1. C2H5N4O3PZn [P21/c]: r²SCAN+rVV10 in-plane electron effective mass 8.9 m0, electron DOS effective mass 11 m0, electron effective density of states (Nc) at 300 K 9e+20 per cm³, energy separation to the next conduction band 0.00 eV, hole effective mass 22 m0, effective hole mass in the layer plane 30 m0
2. LaYAg₂ [No. 123]: DFT-r2SCAN electric field gradient Vzz at Ag 4.95 ×10²¹ V/m², electric field gradient asymmetry η at the silver nucleus 0.99
3. Cu6ZnGa2 [C2/m]: DFT-r2SCAN mean Bader atomic volume of copper 12.1 Å^3, mean Bader atomic volume of zinc 12.1 Å^3, mean Bader atomic volume of gallium 13.2 Å^3
4. Y₂CuSi [No. 38]: DFT-r2SCAN N(EF) 0.68 per eV per atom